Calculated properties

Within DFT (r2SCAN), ReUB3 (P63/mmc) (+0.8% uniaxial strain along [11-20]) is found to have a DOS within ~0.2 eV of EF of 0.674 states/eV per atom, a strain-induced change in total energy of 1.240 meV per atom and a stress along the uniaxial loading direction (positive for tension) of 4.072 GPa.

Within N12, Ag3Hf5 (P4/mmm) (on the lattice of Hf5Zn3) is found to have a DOS within ~0.2 eV of EF of 0.701 states/eV per atom.

Ag2PdO (Cmcm) was studied in DFT-PBEsol, where its DOS within ~0.2 eV of EF equals 0.250 states/eV per atom.

CoMoWTi (Imm2) was studied in DFT-PBEsol, where its DOS within ~0.2 eV of EF equals 1.039 states/eV per atom, its avg. Fermi velocity vF equals 3.138 10⁵ m/s, its spin polarization near the Fermi level equals 5.53 %, its polycrystalline shear modulus in the Voigt-Reuss-Hill approximation equals 75.92 GPa, its E_VRH equals 204.1 GPa and its largest local magnetic moment (spin contribution) equals 0.870 μB.

Within vdW-DF3-opt2, IrTi5 (P4/mmm) is found to have a DOS within ~0.2 eV of EF of 1.267 states/eV per atom.

Within DFT (r2SCAN), PtMg2Sr (Cmcm) is found to have a DOS within ~0.2 eV of EF of 0.533 states/eV per atom.

Within r²SCAN+SOC, ReSnS2Se2 (Pm) (at 4 GPa) is found to have a DOS within ~0.2 eV of EF of 0.575 states/eV per atom.

ZnSe (P63/mmc) was studied in MS2, where its DOS within ~0.2 eV of EF equals 0.132 states/eV per atom.